Computed values

| Crystal | Symmetry | Theory | Result |
|---|---|---|---|
| Ag2Mo2O7 | P-1 | r2SCAN with independent particles and HSE06's gap, at long wavelengths | long-wavelength birefringence in the independent-particle approximation 0.096; static refractive index in the independent-particle approximation 2.36 |
| TiNbRu2 | R-3m | PBEsol | average volume per atom 15 Å³/atom |